DFT results

GaSiTe [R-3m] was studied in r2SCAN+D4, where its static k value equals 10.5.
TiVS3 [P21/m] was studied in DFT (r2SCAN), where its E_f equals -1.42 eV atom⁻¹.
Sr3Ir [No. 63] was studied in rev-vdW-DF2, where its volume per atom equals 35.1 Å³/atom.
Al2TeS2 [Cc] was studied in hybrid DFT (HSE06), where its E_f equals -0.94 eV atom⁻¹.
Within r2SCAN+rVV10, ScAsTe [No. 62] is found to have a net magnetization of 0.00 μB/atom.
TbCoSi3 [No. 107] was studied in DFT (r2SCAN), where its volume per atom equals 15.5 Å³/atom.
RuIr2Te6 [C2/m] was studied in DFT (r2SCAN), where its net magnetization equals 0.00 μB/atom.
Within DFT (r2SCAN), the (111) surface of Co2MnGe [Fm-3m] is found to have a surface energy σ of 2.38 J m⁻².